According to r²SCAN molecular dynamics, a primary knock-on tungsten atom in tungsten diselenide (WSe₂) (2H, struck atom bonded to 6 Se, 150-atom supercell, T = 0 K, r2SCAN+rVV10 lattice, kick direction near 3° off [101̄0], 65° from pointing at a bonded neighbour, straight-line path 1.5 Å from the W atom 2.9 Å in front, one run after a 29.7 eV kick) has an excess potential energy over the defect-free crystal at t = 97.07 fs of 18.72 eV, an excess potential energy over the defect-free crystal at t = 145.83 fs of 24.88 eV, an excess potential energy over the defect-free crystal at t = 212.35 fs of 22.82 eV, an excess potential energy over the defect-free crystal at t = 317.51 fs of 17.27 eV, an excess potential energy over the defect-free crystal at t = 469.41 fs of 18.83 eV and an excess potential energy over the defect-free crystal at t = 707.26 fs of 18.76 eV. According to r2SCAN meta-GGA, a recoiling S atom in WS2 (2H polytype, bonded to 3 W, 168-atom cell at 0 K, at r2SCAN+rVV10's lattice, kicked about 3° off [11-20], 47° from pointing at a bonded neighbour, on a line that passes 0.2 Å from the S atom 3.2 Å ahead, one trajectory after a recoil of 24.8 eV) (remark: not checked against measurements) has a maximum potential energy along the trajectory relative to the perfect crystal of 20.45 eV. At the RPBE on r²SCAN geometries level, a primary knock-on oxygen atom in hafnia (HfO₂) (baddeleyite-type monoclinic cell, a < b < c, β = 99°, recoil atom bonded to 4 Hf, 192-atom supercell at 0 K, PKA direction [-0.2 -0.29 -1], 33° off the direction to a bonded neighbour, impact parameter 0.9 Å to the O atom 2.5 Å ahead, single trajectory, PKA energy 42.8 eV) (remark: not checked against measurements) shows a maximum potential energy along the trajectory relative to the perfect crystal of 29.10 eV.